First-principles data

Formula & System & Method & Remark & Bader charge on the reacting Hf atom in the transition state [e] & Bader charge on the reacting F atom in the transition state [e] & Bader charge on the reacting Mo atom in the transition state [e] & Bader charge on the reacting Cl atom in the transition state [e] \\
\hline
amorphous HfO2 bearing 6.7 fluorine atoms per square nanometer & reaction MoO2Cl2 → MoO2Cl* + Cl* at a full inhibitor layer of butanethiol (bound by BuSH + F* → C4H9S* + HF; 4.2 per nm²), less one molecule per cell,, lateral cell area: 1.19 nm² & r2SCAN+rVV10 & an unconfirmed saddle; one patch of a glass that a learned potential made; the slab has a lower form & 2.66 & -0.77 & 2.48 & -0.66 \\